{"compound": "Co2Si2Ta", "space_group": "I4/mmm", "method": "SG4", "volume per atom [Å³ per atom]": 12.4}
{"compound": "AgK5O2Se", "space_group": "P4/mmm", "method": "WC", "volume per atom [Å³ per atom]": 27.5}
{"compound": "CaGe2P2", "space_group": "R-3m", "method": "PBEsol", "volume per atom [Å³ per atom]": 20.1}
{"compound": "AlAs3In4P2", "space_group": "R3m", "method": "HSE06+D3(BJ)", "calculated band-gap energy [eV]": 0.91}
{"compound": "SnTaMoS6", "space_group": "P3m1", "method": "rev-vdW-DF2", "volume per atom [Å³ per atom]": 19.8}
{"compound": "Hf2Zr2CrN5", "space_group": "Immm", "system": "spins alternating (001) planes", "method": "PBEsol", "volume per atom [Å³ per atom]": 11.1}
{"compound": "NTe", "space_group": "Cmcm", "method": "r2SCAN+D3(BJ)", "density of electronic states g(E) within roughly 0.4 eV on either side of the Fermi level [states/eV per atom]": 0.206}
{"compound": "MgS2V", "space_group": "C2/m", "method": "PBEsol", "remark": "doubtful: the gap is so narrow that the bands may be crossed or inverted", "calculated band-gap energy [eV]": 0.09}
{"compound": "Bi2MgMn4Pd8Zn", "space_group": "C2/m", "method": "HSE06", "density of electronic states g(E) within roughly 0.4 eV on either side of the Fermi level [states/eV per atom]": 0.269, "spin polarization near EF [%]": -4.91, "largest on-site spin moment [μ_B]": 4.503}
{"compound": "AlCoRu2", "space_group": "P4/mmm", "method": "PET-OMat-S (machine-learned potential)", "second-order elastic constant C44 [GPa]": 132.9, "Poisson's ratio from the Hill-averaged bulk and shear moduli": 0.313, "polycrystalline longitudinal sound velocity [km/s]": 6.074, "speed of sound (shear waves, polycrystal) [km/s]": 3.169, "Debye temperature from elastic constants [K]": 449.6}
{"compound": "CrO4Sc", "space_group": "I4_1/amd", "system": "collinear AFM, moments changing sign from one (001) plane to the next", "method": "r2SCAN", "ρ [g/cm^3]": 3.793, "mean nearest-neighbour distance [Å]": 1.776}
{"compound": "CuOSc3", "space_group": "Cmcm", "system": "ε_[100] = -1%, uniaxial", "method": "r2SCAN", "lattice parameter along the a axis [Å]": 3.266, "unit-cell parameter b [Å]": 11.35, "lattice parameter c [Å]": 8.687, "ρ [g/cm^3]": 4.424, "mean nearest-neighbour distance [Å]": 2.346, "distance from scandium to the closest atom in its first coordination shell [Å]": 2.253}
{"compound": "S2Se2SnTa", "space_group": "P-3m1", "method": "optB86b-vdW", "remark": "doubtful: it includes the strain energy of another functional's geometry", "E_form [eV atom⁻¹]": -0.65}
{"compound": "BaCdAsF", "space_group": "P4/nmm", "system": "+1.5% uniaxial strain along [001], other dimensions held", "method": "DD-RSH-CAM", "calculated smallest direct gap [eV]": 1.950}
{"compound": "HfTiGa4Al6", "space_group": "I-42m", "method": "HSE06", "density of electronic states g(E) within roughly 0.4 eV on either side of the Fermi level [states/eV per atom]": 0.311}
{"compound": "ordered Sn0.5Ge0.5O2", "space_group": "Cmmm", "system": "(100) in-plane biaxial strain of +2.4%", "method": "sX-LDA", "calculated smallest direct gap [eV]": 2.389}